compound & space group & functional & result \\
\hline
Mn2Pd6B & P4/mmm, no. 123 & DFT-r2SCAN & unscreened plasma energy of free electrons 3.95 eV; least unscreened plasma energy over polarisations 3.72 eV; plasmonic quality −ε1/ε2 at 633 nm 0.28; sunlight absorbed by an opaque piece 39 %; daylight through a 10 nm film 19 %; width of hyperbolic range 0.00 eV \\
Ca3AuGa3Ge2 & P-62m, no. 189 & DFT-r2SCAN & unscreened plasma energy of free electrons 3.08 eV; least unscreened plasma energy over polarisations 2.97 eV; lowest plasmon 14.00 eV; sunlight absorbed by an opaque piece 43 %; daylight through a 10 nm film 14 %; width of hyperbolic range 0.00 eV \\
YPt2Ge3 & C2/m, no. 12 & DFT-r2SCAN & unscreened plasma energy of free electrons 3.52 eV; least unscreened plasma energy over polarisations 2.34 eV; lowest plasmon 17.52 eV; sunlight absorbed by an opaque piece 42 %; daylight through a 10 nm film 19 %; width of hyperbolic range 0.00 eV \\
ZrAuZn & P6_3/mmc, no. 194 & DFT-r2SCAN & unscreened plasma energy of free electrons 5.36 eV; least unscreened plasma energy over polarisations 3.57 eV; lowest plasmon 14.16 eV; plasmonic quality −ε1/ε2 at 633 nm 0.10; sunlight absorbed by an opaque piece 38 %; daylight through a 10 nm film 22 % \\
MgPd2Sb & P4/mmm & DFT-r2SCAN & unscreened plasma energy of free electrons 7.01 eV; least unscreened plasma energy over polarisations 6.27 eV; lowest plasmon 15.10 eV; plasmonic quality −ε1/ε2 at 633 nm 0.81; sunlight absorbed by an opaque piece 33 %; daylight through a 10 nm film 47 % \\
Zr2Ni3Pt3 & Pmmm, no. 47 & DFT-r2SCAN & unscreened plasma energy of free electrons 2.24 eV; least unscreened plasma energy over polarisations 1.90 eV; lowest plasmon 14.22 eV; sunlight absorbed by an opaque piece 41 %; daylight through a 10 nm film 10 %; width of hyperbolic range 0.00 eV \\
SnNbTe2 & P-6m2, no. 187 & r2SCAN+rVV10 & unscreened plasma energy of free electrons 3.37 eV; least unscreened plasma energy over polarisations 1.50 eV; lowest plasmon 17.39 eV; sunlight absorbed by an opaque piece 52 %; daylight through a 10 nm film 32 %; width of hyperbolic range 0.00 eV \\
WRuB4 & P-6m2, no. 187 & DFT-r2SCAN & unscreened plasma energy of free electrons 5.04 eV; least unscreened plasma energy over polarisations 3.67 eV; lowest plasmon 7.47 eV; interband onset 0.33 eV; sunlight absorbed by an opaque piece 50 %; daylight through a 10 nm film 29 % \\
ZrVFe & Imma & DFT-r2SCAN & unscreened plasma energy of free electrons 3.81 eV; least unscreened plasma energy over polarisations 3.67 eV; lowest plasmon 9.33 eV; plasmonic quality −ε1/ε2 at 633 nm 0.08; sunlight absorbed by an opaque piece 40 %; daylight through a 10 nm film 17 % \\
Sr2NiNbO6 & I4/m, no. 87 & r2SCAN+U & unscreened plasma energy of free electrons 1.70 eV; least unscreened plasma energy over polarisations 1.57 eV; lowest plasmon 6.59 eV; sunlight absorbed by an opaque piece 82 %; daylight through a 10 nm film 85 %; width of hyperbolic range 0.00 eV \\
NbPd12Cu3 & P4/mmm, no. 123 & DFT-r2SCAN & unscreened plasma energy of free electrons 3.60 eV; least unscreened plasma energy over polarisations 2.61 eV; lowest plasmon 8.16 eV; plasmonic quality −ε1/ε2 at 633 nm 0.62; sunlight absorbed by an opaque piece 31 %; daylight through a 10 nm film 22 % \\
ZrPd6Zn & P4/mmm, no. 123 & DFT-r2SCAN & unscreened plasma energy of free electrons 4.01 eV; least unscreened plasma energy over polarisations 3.87 eV; lowest plasmon 9.75 eV; sunlight absorbed by an opaque piece 42 %; daylight through a 10 nm film 14 %; width of hyperbolic range 0.00 eV \\
VRhIr6 & P4/mmm, no. 123 & DFT-r2SCAN & unscreened plasma energy of free electrons 6.66 eV; least unscreened plasma energy over polarisations 6.26 eV; plasmonic quality −ε1/ε2 at 633 nm 0.36; sunlight absorbed by an opaque piece 25 %; daylight through a 10 nm film 8 %; width of hyperbolic range 0.00 eV \\
SrMg2Cu4 & I4/mcm, no. 140 & DFT-r2SCAN & unscreened plasma energy of free electrons 5.18 eV; least unscreened plasma energy over polarisations 4.76 eV; lowest plasmon 10.44 eV; plasmonic quality −ε1/ε2 at 633 nm 1.2; sunlight absorbed by an opaque piece 27 %; daylight through a 10 nm film 39 % \\
Hf3Pd & P4/mmm, no. 123 & DFT-r2SCAN & unscreened plasma energy of free electrons 3.96 eV; least unscreened plasma energy over polarisations 3.80 eV; lowest plasmon 15.58 eV; plasmonic quality −ε1/ε2 at 633 nm 0.31; sunlight absorbed by an opaque piece 38 %; daylight through a 10 nm film 21 % \\
Sc3AuC & Pm-3m, no. 221 & DFT-r2SCAN & unscreened plasma energy of free electrons 3.03 eV; lowest plasmon 13.11 eV; sunlight absorbed by an opaque piece 54 %; daylight through a 10 nm film 30 %; mean interband ε2 from 800 to 2500 nm 18 \\
IrTe2S6 & C2/m, no. 12 & r2SCAN+rVV10 & unscreened plasma energy of free electrons 1.65 eV; least unscreened plasma energy over polarisations 1.05 eV; lowest plasmon 20.24 eV; interband onset 0.36 eV; sunlight absorbed by an opaque piece 66 %; daylight through a 10 nm film 44 % \\
Rh5CuGa4 & P4/mmm & DFT-r2SCAN & unscreened plasma energy of free electrons 4.26 eV; least unscreened plasma energy over polarisations 3.67 eV; lowest plasmon 19.53 eV; sunlight absorbed by an opaque piece 44 %; daylight through a 10 nm film 26 %; width of hyperbolic range 0.00 eV \\
U2Co2In & P4/mbm, no. 127 & DFT-r2SCAN & unscreened plasma energy of free electrons 3.09 eV; least unscreened plasma energy over polarisations 2.99 eV; lowest plasmon 14.43 eV; plasmonic quality −ε1/ε2 at 633 nm 0.03; sunlight absorbed by an opaque piece 40 %; daylight through a 10 nm film 18 % \\
SrAu4Ga2Al & R-3m, no. 166 & DFT-r2SCAN & unscreened plasma energy of free electrons 5.69 eV; least unscreened plasma energy over polarisations 2.56 eV; lowest plasmon 11.61 eV; plasmonic quality −ε1/ε2 at 633 nm 0.31; sunlight absorbed by an opaque piece 29 %; daylight through a 10 nm film 19 % \\
Sr2PdZn3Sn4 & P-4m2, no. 115 & DFT-r2SCAN & unscreened plasma energy of free electrons 4.84 eV; least unscreened plasma energy over polarisations 3.32 eV; lowest plasmon 11.94 eV; sunlight absorbed by an opaque piece 39 %; daylight through a 10 nm film 24 %; width of hyperbolic range 0.00 eV \\
La3MgNi3 & Cmcm, no. 63 & DFT-r2SCAN & unscreened plasma energy of free electrons 2.79 eV; least unscreened plasma energy over polarisations 2.53 eV; lowest plasmon 11.56 eV; plasmonic quality −ε1/ε2 at 633 nm 0.01; sunlight absorbed by an opaque piece 39 %; daylight through a 10 nm film 20 % \\
Cu4AuGe & Imma & DFT-r2SCAN & unscreened plasma energy of free electrons 6.89 eV; least unscreened plasma energy over polarisations 6.30 eV; lowest plasmon 13.44 eV; plasmonic quality −ε1/ε2 at 633 nm 1.0; sunlight absorbed by an opaque piece 26 %; daylight through a 10 nm film 29 % \\
ScZr2Pd2 & P4/mbm & DFT-r2SCAN & unscreened plasma energy of free electrons 2.68 eV; least unscreened plasma energy over polarisations 2.53 eV; lowest plasmon 11.97 eV; plasmonic quality −ε1/ε2 at 633 nm 0.33; sunlight absorbed by an opaque piece 40 %; daylight through a 10 nm film 30 % \\